Simulation summary

| Formula | Space group | Case | Method | Remark | Result |
|---|---|---|---|---|---|
| B1 YN | - | vacancy on the nitrogen sublattice (V$_{N}$), growth conditions giving the lowest defect formation energy | r2SCAN with HSE06 band edges | further charges may be stable; Its formation energy is below zero at every Fermi level, so either the crystal takes up this defect in bulk, or a competing phase that would limit it isn't listed | formation energy at the VBM for charge state +2 -2.83 eV |
| Nb(S$_2$)(P$_2$S$_6$) | Cmce, #64 | (111) face, S-terminated, with 2 S beneath, from the bulk band edges | DFT-HSE06 | - | electron affinity 3.84 eV |
| TaVO4 | I41md | (100) surface, ending in O over TaVO2 | r2SCAN+U | - | vertical relaxation of surface oxygen (negative towards the centre of the slab) -0.03 Å |
| cuprite Cu$_2$O | - | chlorine–zinc defect pair (Cl$_{O}$–Zn$_{Cu}$) | DFT-HSE06 | the host may rearrange around Cl_O–Zn_Cu(-1) | (0/1-) defect level above the top of the valence band 1.51 eV; (0/1-) defect level below the bottom of the conduction band 0.52 eV |
| K2AgF4 | P21/c | (10-2) surface, ending in K over F and F | DFT-r2SCAN | - | local magnetic moment of the topmost Ag atoms 0.55 μ_B |
| CdGeP$_2$ chalcopyrite | - | Cd and Ge on each other's sites, charge: 0 | DFT-r2SCAN | - | ΔE for site exchange of a nearby atom pair 1.60 eV |
| Li$_2$W$_2$O$_7$ | P$\bar{1}$, #2 | lithium self-interstitial (Li$_{i}$) | r2SCAN with HSE06 band edges | - | (1+/0) defect level above the top of the valence band 4.10 eV; (1+/0) defect level below the bottom of the conduction band 1.01 eV |
| BiInTe2 | R3m | Bi vacancy, in the growth that favours it most | r2SCAN+rVV10 with HSE06 band edges | further charges may be stable; The perfect crystal gains by a distortion that a defect or a carrier set off in another calculation, so it is probably unstable at 0 K, and these numbers are for the undistorted form | formation energy at the VBM for charge state 0 0.00 eV; formation energy at the VBM for charge state -1 0.00 eV; formation energy at the VBM for charge state -2 0.01 eV; formation energy at the VBM for charge state -3 0.02 eV |
| HfZrO$_4$ | Pc, #7 | lanthanum–nitrogen defect pair (La$_{Zr}$–N$_{O}$), alloy with ordered site occupancy | DFT-HSE06 | - | μ$_{spin}$(q = +2) 0 μ_B; μ$_{spin}$(q = +1) 1 μ_B; μ$_{spin}$(q = 0) 0 μ_B; μ$_{spin}$(q = -2) 0 μ_B |
| BN | F$\bar{4}$3m, #216 | vacancy–hydrogen defect pair (V$_{N}$–H$_{i}$) | PBE0 | v_N–H_i(-1) can rearrange into a lower defect; v_N–H_i can rearrange into a lower defect | (0/1-) defect level above the top of the valence band 5.52 eV |
| Cr$_{0.5}$Nb$_{1.5}$AlC | P6$_3$/mmc, #194 | random alloy | DFT-r2SCAN | - | ΔE$_f$ -0.43 eV per atom |
| LaPdAl$_4$ (010) | Cmcm, #63 | terminated by a half-occupied layer of Al, with Al beneath | DFT-r2SCAN | - | electron work function 4.00 eV |
| AgPdZr$_2$F$_{11}$ | C2/m, #12 | - | DFT-r2SCAN | - | energy above the ground-state hull 22 meV/atom; crystal binding energy relative to isolated atoms 4.99 eV per atom; theoretical density 4.32 g/cc |
| Ca$_2$Ir$_2$In (011) | Immm, #71 | terminated by a half-occupied layer of In, with CaIr beneath | DFT-r2SCAN | - | mean of the two principal surface stresses (tension positive) 0.7 N/m |
| Rb$_4$Th$_2$(P$_2$Se$_6$)$_3$ | P$\bar{1}$, #2 | vacancy on the phosphorus sublattice (V$_{P}$), 2i site at (0.22, 0.09, 0.85) | DFT-HSE06 | - | (1+/1-) defect level above the top of the valence band 1.30 eV; (1+/1-) defect level below the bottom of the conduction band 1.03 eV |
| CoPt4 | I4/mmm | (001) surface, ending in Pt over Pt and Co | DFT-r2SCAN | - | mean of the two principal surface stresses (tension positive) 3.6 N/m |